Calculated properties

HfTaCd (P4/nmm), in the unit cell of HfTaAg / r2SCAN meta-GGA / mean nearest-neighbour distance 2.861 angstrom / mean distance between the cadmium site and the 14 closest atoms 3.119 angstrom